RuCo [Pm] by LDA → magnetic moment 0.31 μ_B/atom